Simulation summary

At the r²SCAN level, the lanthanum manganese rhodium silicide LaMnRhSi$_{2}$ in #119 shows an average Bader volume of La of 20.5 Å³, an average Bader volume of Mn of 12.8 Å³, an average Bader volume of Rh of 20.2 Å³ and an average Bader volume of Si of 17.7 Å³.

According to r²SCAN, the potassium vanadium oxide K$_{5}$V$_{3}$O$_{10}$ in #92 has an average Bader volume of K of 20.0 Å³, an average Bader volume of V of 7.7 Å³ and an average Bader volume of O of 18.7 Å³.

At the r²SCAN level, the bismuth tin fluoride BiSnF$_{7}$ in #14 shows an average Bader volume of Bi of 15.9 Å³, an average Bader volume of Sn of 9.3 Å³ and an average Bader volume of F of 15.5 Å³.

At the r²SCAN level, KHfS2F in P21/m shows an average Bader volume of K of 20.6 Å³, an average Bader volume of Hf of 11.8 Å³, an average Bader volume of S of 32.2 Å³ and an average Bader volume of F of 16.8 Å³.

At the r²SCAN level, the Ti-Cr-Rh-Ga compound TiCrRhGa in #216 shows an average Bader volume of Ti of 10.2 Å³, an average Bader volume of Cr of 12.9 Å³, an average Bader volume of Rh of 20.1 Å³ and an average Bader volume of Ga of 14.7 Å³.

According to r²SCAN, the Cr-Mn-Co compound Cr$_{2}$MnCo$_{5}$ in #139 has an average Bader volume of Cr of 11.2 Å³, an average Bader volume of Mn of 10.7 Å³ and an average Bader volume of Co of 12.3 Å³.

At the r²SCAN level, Sr2(AsO4)Br in Pbcm shows an average Bader volume of Sr of 17.4 Å³, an average Bader volume of As of 7.6 Å³, an average Bader volume of O of 15.7 Å³ and an average Bader volume of Br of 36.9 Å³.

According to r2SCAN+rVV10, the lead yttrium indium chloride PbYInCl$_{6}$ in #163 has an average Bader volume of Pb of 24.5 Å³, an average Bader volume of Y of 14.0 Å³, an average Bader volume of In of 31.6 Å³ and an average Bader volume of Cl of 35.2 Å³.